First-principles data

PBEsol+SOC predicts that GdP5(001) in P2_1/m (5.2 Å thick layer) (remark: doubtful: the cells may differ in a second way, such as a distortion that only some of them made, so their differences needn't come from the stated change) has a surface energy per unit area of 1.0 J/m².

r2SCAN+SOC gives an atomically thin sheet of ordered ZrS1.25Se0.25Te0.5 in Pm (1L) an electron affinity of 5.1 eV.

r2SCAN meta-GGA gives Zr5Cu3 in P4/mmm a mean density of states in a window of roughly ±0.4 eV centred on EF of 0.815 states/eV per atom.

HSE06 hybrid DFT gives Cs3K2AgSb2 in R-3m a calculated E_gap of 1.6 eV.

r2SCAN meta-GGA gives the (010) surface of Sc3AsSe2 in C2/m (11.5 Å film) a mean nearest-neighbor separation of 2.677 angstrom, a vertical distance between the film's topmost and bottommost nuclei of 10.03 angstrom and a shortest interatomic distance of 2.614 angstrom.

DFT-LDA gives ZrSnS4 in P2_1/m a formation energy of -1.1 eV per atom.

DFT (PBEsol) predicts that SrGaAlSe4(101) in P4/nbm (12.0 Å thick layer) has a calculated E_gap of 1.8 eV.

HSE06 hybrid DFT gives InBi (indium bismuthide) in P2/m a calculated E_gap of 0.0 eV.